When SiH$_{2}$I$_{2}$* → SiH$_{2}$I* + I* on Ru/Si-terminated RuSi(110) (CsCl-type) with 14.4 Si per nm² already adsorbed (supercell area of 0.97 nm²) is calculated with rev-vdW-DF2 (remark: this method missed its lab check on clean surfaces' barriers; the surface itself rearranges), the reverse activation barrier from the separately adsorbed products is 1.31 eV.
When the reaction Si2H6* + F* → SiH3SiH2* + HF* on Si-terminated tetragonal MoSi2(112) precovered with 14.5 F per nm² (1.24 nm² cell) is calculated with optB88-vdW//rev-vdW-DF2 (remark: the same calculation in rev-vdW-DF2 missed its lab check on clean surfaces' barriers; the surface itself rearranges; an adsorbed state may be short-lived; the layer rearranges into a higher form than its reference, and a lower one may exist; the layer has a lower arrangement that the search missed; the barrier may be too high, as the path starts above the reactants' lowest state; may include a further rebuilding of the surface), the reverse activation barrier from the separately adsorbed products is 1.57 eV.
We ran optB88-vdW//rev-vdW-DF2 on the surface reaction CO$_{2}$(a) → CO(a) + O(a) on Mo(321) at a pre-existing CO coverage of 9.0 nm⁻² (supercell area of 1.11 nm²) (remark: the same calculation in rev-vdW-DF2 missed its lab check on clean surfaces' barriers; the surface itself rearranges; the layer rearranges into a lower form than its reference; the layer rearranges into a higher form than its reference, and a lower one may exist; the layer has a lower arrangement that the search missed; the barrier may be far too high, as the path may not begin at the reactant's lowest pose; the search may have missed a lower arrangement of the layer) and found that its reverse activation barrier from the separately adsorbed products is 1.23 eV.